DFT results

Within HSE12s, vacancy-ordered double perovskite Cs2HfBr6 (space group Fm-3m) is found to have a calculated smallest valence-to-conduction band gap at the same k-point of 4.590 eV.

Within vdW-DF-cx, the (001) face of orthorhombic ZrAg₄ (space group Immm, #71) (14.5 Å thin film) (remark: doubtful: it includes the strain energy of another functional's geometry) is found to have a surface energy γ of 1.29 J m-2.

The (112̄0) face of rhombohedral Ba₂AuP (space group R3m, #160) (4.6 Å thin film) was studied in DFT-LDA, where its VBM depth below vacuum equals 3.33 eV.

tetragonal TiNi₂Ga (space group P4/mmm, #123) was studied in HSE12s, where its DOS near EF (about ±0.4 eV) equals 0.469 states/eV per atom.

Within r2SCAN meta-GGA, a neutral native Si interstitial in tetragonal Ge₄SiC (space group I4̄m2, #119) (30-atom supercell, referenced to the pure elements) is found to have a formation enthalpy of -0.10 eV.

The (101) face of tetragonal Zr₂TiZn₃ (space group P4/mmm, #123) (9.2 Å thin film) was studied in HISS, where its E_vac − EF equals 3.83 eV.

tetragonal VW₄O₁₂ (space group I4/mmm, #139) was studied in r2SCAN meta-GGA, where its a-axis length equals 7.528 angstrom and its cell length c equals 7.264 angstrom.

Experiment gives undoped ScCuO2 (phase not stated) an optical gap of 3.3 eV. Mn incorporated on the Sc sublattice in 2H-ScCuO₂ (sublattice concentration 1/8) was studied in GGA-PBEsol (remark: doubtful), where its calculated largest gap near EF equals 0.698 eV.